Crystal  Case  Theory  Remark  Result
amorphous oxide with a metal composition of In:Ga:Zn = 2:1:1  In atom (bonded to 5 O; 3.12 Å from the defect) at interstitial H (charge -1; as a hydroxyl; nearest metals Zn at 2.5 Å, Ga at 2.8 Å, In at 2.8 Å, In at 3.0 Å and In at 3.0 Å)  HSE06 on r2SCAN geometries  such values missed their lab check, which had only other elements; a learned potential made the glass; it may ionize in a larger cell; metals trap two of the electrons, and in HSE06 such forms are almost never as stable as charge +1; the sign means little, as η is near 1  indium-115 quadrupolar coupling C_Q -158 MHz
melt-quenched amorphous InGaZnO4 (quench rate 3 K/ps)  In atom (bonded to 6 O; 3.87 Å from the defect) at an O vacancy holding two H (charge +2; as one H on metal and a hydroxyl; the missing O was bonded to 1 In, 1 Ga and 1 Zn; nearest metals In at 2.0 Å, Ga at 2.0 Å, Zn at 2.5 Å, Zn at 2.9 Å and Ga at 2.9 Å)  LAK on r2SCAN geometries  such values missed their lab check, which had only other elements; a learned potential made the glass  indium-115 quadrupolar coupling C_Q 161 MHz
amorphous oxide with a metal composition of In:Ga:Zn = 5:1:6  In atom (bonded to 5 O; to 6 O without the defect; 2.86 Å from the defect) at interstitial H (charge -1; as a hydroxyl; nearest metals In at 2.5 Å, In at 2.6 Å, Zn at 2.6 Å, Zn at 2.7 Å and In at 2.9 Å)  r²SCAN  such values missed their lab check, which had only other elements; a learned potential made the glass; it may ionize in a larger cell; metals trap two of the electrons, and in HSE06 such forms are almost never as stable as charge +1; includes a lasting rearrangement of the glass  indium-115 quadrupolar coupling C_Q 235 MHz; EFG asymmetry parameter η 0.73
amorphous In-Ga-Zn oxide (In:Ga:Zn = 4:1:1)  In atom (bonded to 6 O; 3.64 Å from the defect) at interstitial H (charge -1; as a hydroxyl; nearest metals Ga at 2.3 Å, In at 2.4 Å, In at 2.6 Å, Zn at 2.7 Å and In at 2.7 Å)  HSE06 on r2SCAN geometries  such values missed their lab check, which had only other elements; a learned potential made the glass; metals trap two of the electrons, and in HSE06 such forms are almost never as stable as charge +1  indium-115 quadrupolar coupling C_Q 173 MHz
amorphous oxide with a metal composition of In:Ga:Zn = 3:1:1  In atom (bonded to 5 O and 1 H; to 6 O without the defect; 2.03 Å from the defect) at interstitial H (charge -1; as H on metal; nearest metals In at 2.0 Å, In at 2.0 Å, In at 2.8 Å, In at 2.9 Å and In at 3.0 Å)  HSE06 on r2SCAN geometries  such values missed their lab check, which had only other elements; a learned potential made the glass; usually not the lowest form at this charge; includes a lasting rearrangement of the glass  indium-115 quadrupolar coupling C_Q -177 MHz
a-In2O3  In atom (bonded to 6 O; 2.55 Å from the defect) at interstitial H (charge -1; as a hydroxyl; nearest metals In at 2.3 Å, In at 2.6 Å, In at 2.7 Å, In at 2.8 Å and In at 3.0 Å)  LAK on r2SCAN geometries  such values missed their lab check, which had only other elements; a learned potential made the glass; it may ionize in a larger cell; metals trap two of the electrons, and in HSE06 such forms are almost never as stable as charge +1; includes a lasting rearrangement of the glass  indium-115 quadrupolar coupling C_Q 71 MHz
amorphous oxide with a metal composition of In:Ga:Zn = 5:1:3  In atom (bonded to 6 O at 2.14 to 2.27 Å), defect-free, quenched sample 4  r2SCAN with semicore states  such values missed their lab check, which had only other elements; a learned potential made the glass  indium-115 quadrupolar coupling C_Q 72 MHz
amorphous oxide with a metal composition of In:Ga:Zn = 4:2:3  In atom (bonded to 6 O at 2.14 to 2.28 Å), defect-free, quenched sample 2  r2SCAN with semicore states  such values missed their lab check, which had only other elements; a learned potential made the glass  indium-115 quadrupolar coupling C_Q 90 MHz
amorphous In-Ga-Zn oxide (In:Ga:Zn = 3:1:2)  In atom (bonded to 6 O at 2.14 to 2.38 Å), defect-free, quenched sample 7  LAK on r2SCAN geometries  such values missed their lab check, which had only other elements; a learned potential made the glass  indium-115 quadrupolar coupling C_Q -131 MHz